## gaseous BrF3, name: bromine trifluoride
ωB97X-D3(BJ) results
center-to-ligand d_min(Br–F): 1.722 angstrom
maximum Br–F distance (central atom to ligand): 1.807 angstrom
smallest angle subtended at bromine by two bonded fluorine atoms: 86 degrees
widest F–Br–F angle: 171 degrees